compound	symmetry	method	result
triclinic C16H12BrMnN2O3S	#2	r2SCAN + spin-orbit coupling	valence-band spin splitting 0.00 meV; spin-splitting coefficient α_VB 0.00 eV Å; magnitude of the conduction-band spin splitting 0.00 meV; conduction band spin splitting parameter α_c 0.00 eV Å
monoclinic KNa2TlI4	#10	r2SCAN + spin-orbit coupling	valence-band spin splitting 0.00 meV; spin-splitting coefficient α_VB 0.00 eV Å; magnitude of the conduction-band spin splitting 0.00 meV; conduction band spin splitting parameter α_c 0.00 eV Å
triclinic RbHIF7	#2	r2SCAN + spin-orbit coupling	valence-band spin splitting 0.00 meV; spin-splitting coefficient α_VB 0.00 eV Å; magnitude of the conduction-band spin splitting 0.00 meV; conduction band spin splitting parameter α_c 0.00 eV Å
Ca5Ge2P6	Pbam	r2SCAN + spin-orbit coupling	valence-band spin splitting 0.00 meV; spin-splitting coefficient α_VB 0.00 eV Å; magnitude of the conduction-band spin splitting 0.00 meV; conduction band spin splitting parameter α_c 0.00 eV Å
rhombohedral Li3Mg5SnAs3	#160	r2SCAN + spin-orbit coupling	valence-band spin splitting 0.00 meV; magnitude of the conduction-band spin splitting 0.00 meV
monoclinic Bi3O4F	#13	r2SCAN + spin-orbit coupling	valence-band spin splitting 0.00 meV; spin-splitting coefficient α_VB 0.00 eV Å; magnitude of the conduction-band spin splitting 0.00 meV; conduction band spin splitting parameter α_c 0.00 eV Å
Li2CuBr3	Imm2	r2SCAN + spin-orbit coupling	valence-band spin splitting 8 meV; spin-splitting coefficient α_VB 0.20 eV Å; magnitude of the conduction-band spin splitting 0.00 meV
C4H7NO2S	P212121	r2SCAN + spin-orbit coupling	valence-band spin splitting 0.00 meV; magnitude of the conduction-band spin splitting 0.00 meV
trigonal ordered Cs1.5Rb0.5MoS4	#164	r2SCAN + spin-orbit coupling	valence-band spin splitting 0.00 meV; spin-splitting coefficient α_VB 0.00 eV Å; magnitude of the conduction-band spin splitting 0.00 meV; conduction band spin splitting parameter α_c 0.00 eV Å
tetragonal KPaSe2S	#123	r2SCAN + spin-orbit coupling	valence-band spin splitting 0.00 meV; spin-splitting coefficient α_VB 0.00 eV Å; magnitude of the conduction-band spin splitting 0.00 meV; conduction band spin splitting parameter α_c 0.00 eV Å
monoclinic LiCa2ReN4	#11	r2SCAN + spin-orbit coupling	valence-band spin splitting 0.00 meV; spin-splitting coefficient α_VB 0.00 eV Å; magnitude of the conduction-band spin splitting 0.00 meV; conduction band spin splitting parameter α_c 0.00 eV Å
ringwoodite (Mg2SiO4)	-	r2SCAN + spin-orbit coupling	valence-band spin splitting 0.00 meV; spin-splitting coefficient α_VB 0.00 eV Å; magnitude of the conduction-band spin splitting 0.00 meV; conduction band spin splitting parameter α_c 0.00 eV Å